We ran r2SCAN on B substituting for Si at the (211) twin boundary in C11b WSi2 (solute at the most compressed Si site of the GB, 1 atom per 0.85 nm²) (remark: not checked against measurements) and found that its solute segregation energy, referenced to a substitutional site in bulk WSi2 (negative values favour segregation) is -1.15 eV.